First-principles data

| formula | space group | observed | functional | result |
|---|---|---|---|---|
| hafnium(IV) carbide | P63/mmc | HfC (NaCl-type, Fm-3m): cohesive energy = 7.985 eV per atom; HfC (fcc, Fm-3m): density = 12.3 g/cm³ | r²SCAN | density 11.98 g/cm³; cohesive energy 7.52 eV/atom; states at Fermi level 0.211 per eV per atom |
| vanadium(III) oxyfluoride | Pca21 | VOF (rutile, P42/mnm): density = 4.46 g/cm³ (directly observed density) | PBE | density 4.31 g/cm³; energy above competing phases 4 meV/atom; cohesive energy 5.76 eV/atom |
| CsCr2S2 | I4/mmm | - | PBE | density 4.52 g/cm³; energy above competing phases 119 meV/atom; cohesive energy 3.72 eV/atom; states at Fermi level 0.47 per eV per atom |
| NaZnP | P63/mmc | - | PBE | density 3.21 g/cm³; energy above competing phases -91 meV/atom; cohesive energy 2.33 eV/atom |
| Gd2RuAl3 | P63/mmc | - | PBE | density 7.00 g/cm³; energy above competing phases -50 meV/atom; cohesive energy 4.67 eV/atom; states at Fermi level 0.54 per eV per atom |
| sodium tin trifluoride | R-3 | - | r²SCAN | density 3.43 g/cm³; energy above competing phases 27 meV/atom; cohesive energy 4.03 eV/atom |
| NiBe2 | Fd-3m | - | r²SCAN | density 5.11 g/cm³; cohesive energy 4.38 eV/atom; states at Fermi level 0.606 per eV per atom |
| BeB | R-3m | - | PBE | density 2.34 g/cm³; energy above competing phases 182 meV/atom; cohesive energy 4.82 eV/atom; states at Fermi level 0.15 per eV per atom |